The removal of one surface atom as ZrBr4(g) on rearranged form of bare monoclinic ZrO2(001), after replacing 5.6 O per nm² by 2 Br each (1.07 nm² cell) was studied in r2SCAN+rVV10 (remark: not checked against measurements; a rebuilt layer, which a real surface needn't reach; an upper bound), where its energy cost of removal at the easiest site found, with any ligands abstracted from the surface equals 2.30 eV.
Within rev-vdW-DF2, an ordered monolayer of the sulfonic acid C8H18O3S (R-SO3H → RSO3* + ½ H2, R = octyl) on bare Al(111) surface (molecules packed at 3.63 per nm², 1 to a cell) (remark: this kind of calculation missed its lab check) is found to have a film thickness from the topmost atom of the uncoated substrate to the topmost atom of the monolayer, ignoring hydrogen of 10.4 angstrom.
Within binary-encounter-Bethe (BEB) theory on G0W0 levels//ωB97X-D3(BJ), gaseous PtF3 (name: platinum trifluoride) (remark: not checked against measurements) is found to have an electron-impact ionization rate constant (Maxwellian EEDF, Te = 2 eV) of 6.2e-17 m³/s, an electron-impact ionization rate constant (Maxwellian EEDF, Te = 3 eV) of 7.7e-16 m³/s, an electron-impact ionization rate constant (Maxwellian EEDF, Te = 5 eV) of 7e-15 m³/s and an electron-impact ionization rate constant (Maxwellian EEDF, Te = 10 eV) of 4.6e-14 m³/s.
Within rev-vdW-DF2, a layer of atomic F on the stepped Ir(211) surface (9.6 F atoms/nm²) (remark: this method missed its lab check on pure metals) is found to have an integral adsorption energy per F atom relative to gaseous HF − ½ H2, negative if exothermic of 0.03 eV.
Within RPBE ΔSCF on r2SCAN+rVV10 geometries, a C atom (bonded to 3 H and C) of intact adsorbed BuPO3H2 on clean Cu(111) surface (adsorbate coverage of 0.67 per nm²) (remark: not checked against measurements) is found to have a core-level C 1s binding-energy shift (relative to C bonded to 3 H and C in gaseous BuPO3H2, after adding the adsorbate-free surface's work function) of -1.38 eV.
Within r2SCAN + Landauer transport, Ni at the Σ3 (112)[1-10] symmetric tilt grain boundary in fcc Rh (substituting for Rh, 2.83 solute atoms per nm²) (remark: this method missed its lab check on pure metals' clean boundaries; the functionals differ widely on the added resistance; what a magnetic solute adds depends strongly on the functional; the functionals differ on the solute's moment; may not be converged) is found to have a spin-up areal resistance of 0.821 fΩ m² and a RA of the spin-down channel alone of 0.857 fΩ m².
An In atom (neighbours O at 2.04, 2.11, 2.23 and 2.25 Å; H at 1.89 Å; nearest metal In at 3.08 Å; 1.89 Å from the defect) at interstitial H (charge -1; as H on metal; nearest metals In at 1.9 Å, In at 2.0 Å, In at 2.9 Å, Zn at 3.1 Å and Zn at 3.4 Å) in amorphous In-Zn oxide (In:Zn = 5:1) was studied in LAK on r2SCAN geometries (remark: such values missed their lab check, which had only other elements; a learned potential made the glass; usually not the lowest form at this charge), where its QCC C_Q for In-115 equals 280 MHz and its asymmetry parameter η of the electric field gradient tensor equals 0.55.
The (Si_Hf–O_i) defect complex in ferroelectric orthorhombic HfO2 (charge +1, spin 1/2, about C1 symmetry, nucleus: Hf with 8 O at 2.03 to 2.87 Å, 2.87 Å from the atom with the most spin) was studied in r2SCAN on HSE06 geometries (remark: the electron may be partly the host's own; the isotropic part lacks core polarization), where its A_iso(¹⁷⁷Hf) equals -2.04 MHz and its ¹⁷⁷Hf anisotropic hyperfine parameter b (A∥ = a + 2b) equals 0.95 MHz.
Within r2SCAN-D4/SMD//B3LYP-D4 with no outer waters, the aqueous half-reaction [TeO2(OH)4]²⁻ + 2 H⁺ + 2 e⁻ ⇌ [TeO3]²⁻ + 3 H2O (remark: the same calculation in ωB97M-V/SMD missed its lab check; the method's mean absolute error on like measurements is 0.26 V) is found to have a standard potential E° vs. SHE of 0.80 V.
Within HSE, the (Cl_O–Y_Al) defect complex in sapphire (Al2O3) (charge +2, spin 1/2, about C1 symmetry, nucleus: Cl with 3 Al at 2.15 to 2.25 Å and 1 Y at 2.55 Å, part of the defect, 6.12 Å from the atom with the most spin) is found to have an atomic spin population (Voronoi partitioning) of 0.002 electrons and a p-orbital spin population in the atom's PAW sphere of 0.002 electrons.
thermal ALD of NiAl on Al-terminated NiAl(100) from Ni(EtCp)2, then Al(CH3)3, then H2 (doses: 10 Pa for 2 s then 100 Pa for 10 s then 100 Pa for 10 s, with 5 s purges) was studied in a mean-field microkinetic model on r2SCAN+rVV10//rev-vdW-DF2 (worse than guessing on published processes) (remark: this model missed its lab check; the model has no sink for the precursor's carbon, so any that stays limits growth; the cycles deposit an excess of the co-reactant's metal, with solid C favoured; the co-reactant alone keeps depositing its own metal; not yet steady), where its net Al growth per cycle at 400 °C equals 67 atoms/nm² and its net Ni growth per cycle at 400 °C equals 0.078 atoms/nm².
Within HSE, the point defect Cr_Dy in C-type Dy2O3 (8a site, CN = 6 (O), d_avg = 2.28 Å) is found to have a shortest Cr–O separation, defect charge +2 of 1.78 angstrom, an off-centre displacement of the Cr atom at charge +2 of 0.10 angstrom, a shortest Cr–O separation, defect charge +1 of 1.93 angstrom, an off-centre displacement of the Cr atom at charge +1 of 0.01 angstrom, a shortest Cr–O separation, defect charge 0 of 2.08 angstrom and an off-centre displacement of the Cr atom at charge 0 of 0.00 angstrom.